Calculated properties

ZnSnAs2 (zinc tin arsenide) (R3m, rhombohedral) by r2SCAN meta-GGA → formation energy from the elements -0.22 eV per atom; vs measured: ZnSnAs2 (I-42d): formation enthalpy = -0.152 eV/atom
Ag3Ru (P-6m2, hexagonal) by WC → density of states within about 0.2 eV of the Fermi energy 0.764 states/eV per atom, spin polarization around the Fermi energy 3.52 %
GaInTe5 (Cmc21, orthorhombic) by PET-MAD-S 1.6+D3(BJ) (machine-learned potential) → formation energy from the elements -0.30 eV per atom
Ca2Pb2IBr7 (Cm, monoclinic) by r²SCAN+D3(BJ) → wavenumber of the lowest-lying optical phonon at the Brillouin zone centre (negative if imaginary) 22.37 cm-1